Computed values

initially bare W(110), then modified (added F: 1.2 per nm²), recoil ejection of F from the surface, kick along the outward normal to the F atom, which has 2 F-W bonds to the surface and is outermost, 0.85 nm² cell at 0 K, one trajectory after a recoil of 5.294 eV; r²SCAN molecular dynamics (remark: the fragment may still share charge with the slab where its flight was stopped); upward displacement of the F atom at 7.59 fs: 0.54 angstrom; upward displacement of the F atom at 16.44 fs: 1.07 angstrom; upward displacement of the F atom at 25.37 fs: 1.51 angstrom; upward displacement of the F atom at 38.54 fs: 2.04 angstrom; upward displacement of the F atom at 54.14 fs: 2.57 angstrom
Si0.5Ge0.5(100)-(2×1), with one H on each dimer atom, then modified (H replaced by F: 3.3 per nm²), recoil ejection of F from the surface, kick along the outward normal to the F atom, which has 1 F-Si bond to the surface and is outermost, 1.22 nm² cell at 0 K, one trajectory after a recoil of 6.813 eV; r²SCAN molecular dynamics; upward displacement of the F atom at 6.77 fs: 0.53 angstrom; upward displacement of the F atom at 14.89 fs: 1.06 angstrom; upward displacement of the F atom at 23.89 fs: 1.53 angstrom; upward displacement of the F atom at 35.89 fs: 2.03 angstrom; upward displacement of the F atom at 50.89 fs: 2.54 angstrom; upward displacement of the F atom at 67.39 fs: 3.03 angstrom
dimerized Si(100) (2×1) carrying 0.8 F atoms/nm² on former H sites of an adlayer of one H per dimer atom, recoil ejection of F from the surface, outward normal impulse on an outermost fluorine atom bound to 1 surface silicon atom, recoil energy 6.766 eV, one trajectory in a 1.18 nm² simulation cell at 0 K; r²SCAN molecular dynamics; upward displacement of the F atom at 6.78 fs: 0.53 angstrom; upward displacement of the F atom at 14.87 fs: 1.06 angstrom; upward displacement of the F atom at 23.87 fs: 1.54 angstrom; upward displacement of the F atom at 35.87 fs: 2.04 angstrom; upward displacement of the F atom at 49.37 fs: 2.52 angstrom; upward displacement of the F atom at 65.87 fs: 3.02 angstrom